Q: What does transition-state theory on optB88-vdW//r2SCAN+rVV10 give for WCl5 adsorbed on TiN(111) with a full monolayer of O at the next-layer N lattice sites and 1/3 ML H bonded to O (simulation cell cross-section 0.93 nm²) (remark: not checked against measurements; crowded by its periodic images; includes a surface proton's move; the adsorbed molecule is an ion)?
A: The activation energy for molecular desorption from the Arrhenius equation at 250 °C is 1.43 eV, the log10(k_des/s⁻¹) for molecular desorption at 150 °C is 1.6, the log10(k_des/s⁻¹) for molecular desorption at 250 °C is 4.8, the log10(k_des/s⁻¹) for molecular desorption at 350 °C is 7.0 and the log10(k_des/s⁻¹) for molecular desorption at 450 °C is 8.6.

Task: estimate the HSE06-D3(BJ)//r2SCAN+rVV10 result for HfCl4 adsorbed on a full inhibitor layer of phenol (bound by phenol → C6H5O* + H*; 1.7 per nm²) on non-crystalline Si3N4 with 4.3 surface NH2 and 4.3 surface NH per square nanometer (simulation cell cross-section 1.16 nm²) (remark: not checked against measurements; one patch of a glass that a learned potential made; the slab has a lower form).
Answer: molecular adsorption energy, E(surface + molecule) − E(surface) − E(molecule) -2.23 eV

Task: estimate the optB88-vdW//r2SCAN+rVV10 result for tetrakis(dimethylamido)hafnium adsorbed on a full inhibitor layer of butyltrihydroxysilane (bound by Si(nBu)(OH)3 + OH* → SiC4H11O3* + H2O; 4.2 per nm²), less one molecule per cell, on non-crystalline HfO2 with 6.7 surface OH groups per square nanometer (simulation cell cross-section 1.19 nm²) (remark: not checked against measurements; one patch of a glass that a learned potential made; the reference layer relaxed to a lower form).
Answer: molecular adsorption energy, E(surface + molecule) − E(surface) − E(molecule) -1.23 eV

Q: What does transition-state theory on r2SCAN+rVV10 give for the reaction [C2H3O2]* + HfCp(OMe)3 → OMe* + [C2H3O2]Hf(C5H5)(OMe)2* (HfCp(OMe)3 = (cyclopentadienyl)trimethoxohafnium) at a full inhibitor layer of acetic acid (bound by AcOH → C2H3O2* + ½ H2; 7.4 per nm²), less one molecule per cell, on bare W(110) (1.48 nm² cell, gas at 10 Pa) (remark: not checked against measurements; from a constrained structure, not a true saddle; with estimated vibrations)?
A: The log10[k(250 °C)/s⁻¹] for the adsorbed precursor state reacting is -36.4.

Q: What does rev-vdW-DF2//r2SCAN+rVV10 give for the reaction Ru(EtCp)2 → C14H17Ru* + H* (by C-H scission; Ru(EtCp)2 = bis(ethylcyclopentadienyl)ruthenium) at a full inhibitor layer of (dimethylamino)trimethylsilane (bound by SiMe3(NMe2) → SiC5H14N* + ½ H2; 2.2 per nm²), less one molecule per cell, on bare Ru(10-10) (0.92 nm² cell) (remark: not checked against measurements; crowded by its periodic images; its electronic state is in doubt; r2SCAN+rVV10's magnetism here may be an artefact)?
A: The Ea from the adsorbed state is 0.74 eV.

Q: What does transition-state theory on optB88-vdW//r2SCAN+rVV10 give for bis(N,N'-diisopropylacetamidinato)cobalt adsorbed on a full inhibitor layer of (dimethylamino)trimethylsilane (bound by SiMe3(NMe2) + H* → SiC3H9* + C2H7N; 0.7 per nm²) on methylated a-SiO2 representing SiOCH, with surface densities of 2.8 nm⁻² for Si-CH3 and 1.4 nm⁻² for OH (1.45 nm² supercell, gas pressure 10 Pa) (remark: not checked against measurements; one patch of a glass that a learned potential made; the slab may have a lower form; with estimated vibrations)?
A: The log10(θ) at adsorption-desorption equilibrium for the intact molecule, 250 °C, reactions ignored is -5.2.

Q: What does transition-state theory on optB88-vdW//r2SCAN+rVV10 give for the reaction Si3H8 → SiH2(SiH3)* + SiH3* (opening one of the surface's Si-Si bonds) on hydrogen-terminated silicon (110) surface with one H atom on each topmost Si (1.25 nm² supercell, gas pressure 10 Pa) (remark: r2SCAN+rVV10 missed its lab check on sticking probabilities; with estimated vibrations)?
A: The log10[k(250 °C)/s⁻¹] for the adsorbed precursor state reacting is -16.9.

Task: estimate the r2SCAN+rVV10 result for bis(diethylamino)silane adsorbed on a full inhibitor layer of aniline (bound by aniline → C6H6N* + ½ H2; 5.4 per nm²), less one molecule per cell, on clean (111) surface of copper (simulation cell cross-section 1.48 nm²) (remark: not checked against measurements).
Answer: molecular adsorption energy, E(surface + molecule) − E(surface) − E(molecule) -0.58 eV

Q: What does r2SCAN+rVV10 give for the reaction O-H* + MoCl5 → O-MoCl4* + HCl on amorphous WO3 with 4.1 OH per nm² (a model of tungsten's native oxide) (1.46 nm² cell) (remark: not checked against measurements; one patch of a glass that a learned potential made)?
A: The ΔE, separated reactants → separated products, annealed surface is -0.74 eV.

Task: estimate the transition-state theory on optB88-vdW//r2SCAN+rVV10 result for the reaction [C5H4N]* + MoO2Cl2 → Cl* + [C5H4N]MoO2Cl* at a full inhibitor layer of pyridine (bound by pyridine → C5H4N* + ½ H2; 4.6 per nm²) on clean (110) surface of molybdenum (1.54 nm² supercell, gas pressure 10 Pa) (remark: not checked against measurements; from a constrained structure, not a true saddle; the adsorbed precursor is ionized, so this holds only at about one per cell; with estimated vibrations).
Answer: log10[k(400 °C)/s⁻¹] for the adsorbed precursor state reacting -0.9

Task: estimate the transition-state theory on HSE06-D3(BJ)//r2SCAN+rVV10 result for the reaction O-H* + MoO2Cl2 → O-MoO2Cl* + HCl at a full inhibitor layer of acetic acid (bound by AcOH + OH* → C2H3O2* + H2O; 4.1 per nm²), less one molecule per cell, on native oxide of molybdenum, modeled as amorphous MoO3 with 4.1 OH per nm² (1.46 nm² supercell, gas pressure 10 Pa) (remark: not checked against measurements; a structure isn't fully relaxed; from a constrained structure, not a true saddle; one patch of a glass that a learned potential made; the reference layer relaxed to a lower form; with estimated vibrations).
Answer: activation energy of the reaction from the adsorbed state, from the local Arrhenius slope at 400 °C 0.32 eV, log10[k(400 °C)/s⁻¹] for the adsorbed precursor state reacting 10.8 and log10 of the reactive uptake coefficient at 400 °C -2.5

Q: What does rev-vdW-DF2//r2SCAN+rVV10 give for the reaction C4H9S* → C4H8 + SH* at a full inhibitor layer of butanethiol (bound by BuSH + OH* → C4H9S* + H2O; 5.7 per nm²) on wurtzite CoO(0001) with 5.7 bridging OH per nm² (a model of cobalt's native oxide) (1.40 nm² cell) (remark: r2SCAN+rVV10 missed its lab check on layers' densities and losses; a lower path may exist; a structure isn't fully relaxed; this method nearly closes the oxide's gap)?
A: The activation barrier is 1.90 eV.